Computed values

gaseous Se(SiMe3)⁺, triplet, cation of: (trimethylsilyl)selenium by ωB97X-D3(BJ) → Se–Si interatomic distance 2.427 Å
gaseous Se(SiMe3)2 by PBE0-D3(BJ) → Se-Si bond length (central atom to ligand) 2.290 Å, IAO charge on the central Se -0.43 e, Bader charge of the central Se atom -1.29 e